Simulation summary

β-silicon nitride, S_{N} center, N site at Wyckoff position 2c (3-fold axis), q = +1; r2SCAN; shortest S–Si distance around S (×3) 2.09 Å; S–Si stretching force constant for the 3 nearest Si neighbors 12.2 eV/Å²
silicon, S_{Si} center, charge state +1, 1 unpaired electron; HSE06 (remark: from a small supercell, whose images affect the defect strongly); shortest S–Si distance around S (×3) 2.43 Å; S–Si stretching force constant for the 3 nearest Si neighbors 0.5 eV/Å²; 4th shortest S–Si interatomic distance 2.44 Å; bond-stretching force constant k between S and its 4th closest Si atom 1.9 eV/Å²